Computed values

formula & case & functional & remark & E_max of the proposed path vs. gas-phase reactant [eV] \\
\hline
reaction AlH3(N(CH3)3)* → AlH3* + N(CH3)3* on Mo(110) precovered with 3.6 N(CH3)2 per nm² & 1.12 nm² cell & RPBE//rev-vdW-DF2 & the layer rearranges into a higher form than its reference, and a lower one may exist; no saddle, and the path may rise further & 0.23 \\
bond scission in Al(CH3)3* to give Al(CH3)2* and CH3* on Al-terminated Al3Ti(110) with a pre-existing Ti adlayer of 17.9 atoms per nm² & 1.4 nm² cell & optB88-vdW//rev-vdW-DF2 & the same calculation in rev-vdW-DF2 missed its lab check on clean surfaces' barriers; the surface itself rearranges; the program warned about an electronic state; no saddle was found on the path & -3.06 \\